DFT (r2SCAN) run on La2RhIn8 [Cmmm], Hg substituting for In (site 1 of 3), 1 in 24 finished: DOS within ~0.4 eV of E_F = 0.394 states/eV per atom
SOGGA run on tetragonal HfZrIr4Zn2 [No. 123], titanium dopant on a zirconium site, site fraction 1/4 (remark: doubtful) finished: DOS within ~0.4 eV of E_F = 0.203 states/eV per atom
r²SCAN+SOC run on tetragonal HfMoGa6 [No. 123] finished: DOS within ~0.4 eV of E_F = 0.376 states/eV per atom
DFT (r2SCAN) run on tetragonal TiMn2Al [No. 123], neutral titanium-on-aluminum antisite, 32-atom supercell (remark: doubtful) finished: DOS within ~0.4 eV of E_F = 0.638 states/eV per atom, spin polarisation in the vicinity of the Fermi level = -36.95 %, net μ_spin per cell = 27.01 μ_B, largest local magnetic moment (spin contribution) = 2.618 μ_B
r²SCAN+D3(BJ)-ATM run on LaScIn [P4/nmm], Sn substituting for In, 1 in 8 finished: DOS within ~0.4 eV of E_F = 1.259 states/eV per atom
DFT (r2SCAN) run on triclinic MoCo3SiGe3 [No. 1] finished: DOS within ~0.4 eV of E_F = 0.770 states/eV per atom, ΔE_mix vs. R3 MoCo3Si4 and R3 MoCo3Ge4 = 35.36 meV/atom
hybrid DFT (HSE06) run on cubic Cs2IrF6 [No. 225], neutral vacancy on the iridium sublattice, 36-atom supercell finished: DOS within ~0.4 eV of E_F = 0.191 states/eV per atom, spin polarisation in the vicinity of the Fermi level = -99.84 %, net μ_spin per cell = 7 μ_B, largest local magnetic moment (spin contribution) = 1.112 μ_B
HSEsol run on V2AlN [R-3m] finished: DOS within ~0.4 eV of E_F = 0.646 states/eV per atom
rVV10 run on trigonal TiPt2S5Se [No. 156], arsenic dopant on a selenium site, site fraction 1/4 finished: DOS within ~0.4 eV of E_F = 0.179 states/eV per atom
DFT-PBEsol run on monoclinic Mg3YLu3Co2 [No. 6] finished: DOS within ~0.4 eV of E_F = 0.870 states/eV per atom, ΔE_mix vs. P2/m Mg3Y4Co2 and P2/m Mg3Lu4Co2 = 4.674 meV/atom
DFT (r2SCAN) run on trigonal TaSnSSe3 [No. 156] finished: DOS within ~0.4 eV of E_F = 0.315 states/eV per atom
DFT-PBEsol run on monoclinic In4Se3S2 [No. 12], antimony dopant on a selenium site (5-fold site), 16.7% Sb doping finished: DOS within ~0.4 eV of E_F = 0.227 states/eV per atom
MS-PBEl run on TaRuCoGa [F-43m] finished: DOS within ~0.4 eV of E_F = 0.364 states/eV per atom, spin polarisation in the vicinity of the Fermi level = 96.02 %, largest local magnetic moment (spin contribution) = 1.105 μ_B
DFT (r2SCAN) run on PdIn [P6/mmm], Tl substituting for In (site 2 of 2), 1 in 18 finished: DOS within ~0.4 eV of E_F = 0.388 states/eV per atom
GAM run on Cu2HgSnSeTe3 [Cm], S substituting for Se, 1 in 4 finished: DOS within ~0.4 eV of E_F = 0.146 states/eV per atom
BEEF-vdW run on orthorhombic RuNiCu2Al4 [No. 38], cadmium dopant on an aluminum site (site 1 of 2), site fraction 1/16 finished: DOS within ~0.4 eV of E_F = 0.319 states/eV per atom